{"formula": "reaction 7 AlH3(N(CH3)3)(g) + TiCl4(g) → Al3Ti(s) + 4 AlH2Cl(g) + 7 N(CH3)3(g) + 13/2 H2(g)", "xc": "optB88-vdW//rev-vdW-DF2", "remark": "this method missed its lab check, putting depositions too far uphill", "electronic energy change of the reaction, ΔE [eV]": 3.47, "reaction Gibbs energy at 200 °C with all gaseous species at partial pressures of 1 bar [eV]": -3.05, "reaction Gibbs energy at 300 °C with all gaseous species at partial pressures of 1 bar [eV]": -4.29, "reaction Gibbs energy at 400 °C with all gaseous species at partial pressures of 1 bar [eV]": -5.52}